Computed values

Compound & Space group & Case & Method & Remark & Result \\
\hline
La$_3$Sn$_5$ & No. 63 & r²SCAN geometry, b < a < c setting & DFT-HSE06 & - & ballistic conductance per unit area across the (111) plane 0.268 ×10¹⁵ S/m² \\
orthorhombic Ge$_5$Y$_3$ & - & r2SCAN cell and atomic positions, with b > c > a & DFT-r2SCAN & - & ballistic conductance per unit area across the (001) plane 0.143 ×10¹⁵ S/m²; ballistic conductance per unit area across the (100) plane 0.207 ×10¹⁵ S/m²; ballistic conductance per unit area across the (010) plane 0.319 ×10¹⁵ S/m²; ballistic conductance per unit area across the (110) plane 0.224 ×10¹⁵ S/m²; ballistic conductance per unit area across the (101) plane 0.208 ×10¹⁵ S/m²; ballistic conductance per unit area across the (011) plane 0.242 ×10¹⁵ S/m² \\
cubic Laves phase Al$_2$Lu & - & - & r²SCAN with spin–orbit coupling & not checked against measurements & ballistic conductance per unit area across the (001) plane 0.510 ×10¹⁵ S/m²; ballistic conductance per unit area across the (110) plane 0.527 ×10¹⁵ S/m²; ballistic conductance per unit area across the (111) plane 0.534 ×10¹⁵ S/m²; mean ballistic G/A, averaged over all planes 0.525 ×10¹⁵ S/m² \\
BaPd & No. 63 & r2SCAN cell and atomic positions, with b > c > a & DFT-r2SCAN & - & ballistic conductance per unit area across the (111) plane 0.0867 ×10¹⁵ S/m² \\
CuGeTi & No. 62 & r²SCAN geometry, b < a < c setting & DFT-r2SCAN & - & ballistic conductance per unit area across the (111) plane 0.363 ×10¹⁵ S/m² \\
Ge$_2$Pd$_2$Sr & No. 139 & r²SCAN geometry & DFT-r2SCAN & - & ballistic conductance per unit area across the (001) plane 0.614 ×10¹⁵ S/m²; ballistic conductance per unit area across the (100) plane 0.684 ×10¹⁵ S/m²; ballistic conductance per unit area across the (110) plane 0.657 ×10¹⁵ S/m²; ballistic conductance per unit area across the (101) plane 0.686 ×10¹⁵ S/m²; ballistic conductance per unit area across the (111) plane 0.670 ×10¹⁵ S/m² \\
LaNiSi$_2$ & No. 63 & geometry optimized at the r²SCAN level, axis convention c < a < b & r²SCAN with spin–orbit coupling & - & ballistic conductance per unit area across the (001) plane 0.587 ×10¹⁵ S/m²; ballistic conductance per unit area across the (100) plane 0.500 ×10¹⁵ S/m²; ballistic conductance per unit area across the (010) plane 0.359 ×10¹⁵ S/m²; ballistic conductance per unit area across the (110) plane 0.497 ×10¹⁵ S/m²; ballistic conductance per unit area across the (101) plane 0.533 ×10¹⁵ S/m²; ballistic conductance per unit area across the (011) plane 0.578 ×10¹⁵ S/m² \\
LiPd$_2$Sn & No. 225 & - & DFT-PBEsol & not checked against measurements; the lattice has imaginary phonons at 295 K in one or more functionals & ballistic conductance per unit area across the (001) plane 0.920 ×10¹⁵ S/m²; ballistic conductance per unit area across the (110) plane 0.912 ×10¹⁵ S/m²; ballistic conductance per unit area across the (111) plane 0.928 ×10¹⁵ S/m²; mean ballistic G/A, averaged over all planes 0.918 ×10¹⁵ S/m² \\
CaPtSb & No. 62 & r²SCAN geometry, b < a < c setting & LAK & - & ballistic conductance per unit area across the (001) plane 0.321 ×10¹⁵ S/m²; ballistic conductance per unit area across the (100) plane 0.319 ×10¹⁵ S/m²; ballistic conductance per unit area across the (010) plane 0.512 ×10¹⁵ S/m²; ballistic conductance per unit area across the (110) plane 0.460 ×10¹⁵ S/m²; ballistic conductance per unit area across the (101) plane 0.320 ×10¹⁵ S/m²; ballistic conductance per unit area across the (011) plane 0.473 ×10¹⁵ S/m² \\
Bi$_2$Tl & No. 191 & r²SCAN geometry & DFT-HSE06 & without dispersion, so weakly bound layers or chains may lie too far apart; the lattice has imaginary phonons at 295 K in one or more functionals & ballistic conductance per unit area across the (0001) plane 0.707 ×10¹⁵ S/m²; ballistic conductance per unit area across the (10$\bar{1}$0) plane 0.613 ×10¹⁵ S/m²; ballistic conductance per unit area across the (11$\bar{2}$0) plane 0.639 ×10¹⁵ S/m²; ballistic conductance per unit area across the (10$\bar{1}$1) plane 0.773 ×10¹⁵ S/m² \\
B2 RhTi & No. 221 & r²SCAN geometry & DFT-r2SCAN & the lattice has imaginary phonons at 295 K in one or more functionals & ballistic conductance per unit area across the (001) plane 1.38 ×10¹⁵ S/m²; ballistic conductance per unit area across the (110) plane 1.40 ×10¹⁵ S/m²; ballistic conductance per unit area across the (111) plane 1.42 ×10¹⁵ S/m² \\
AuSb2 & Pa-3 & r2SCAN structure & r²SCAN with spin–orbit coupling & - & ballistic conductance per unit area across the (001) plane 0.455 ×10¹⁵ S/m²; ballistic conductance per unit area across the (110) plane 0.413 ×10¹⁵ S/m²; ballistic conductance per unit area across the (111) plane 0.417 ×10¹⁵ S/m² \\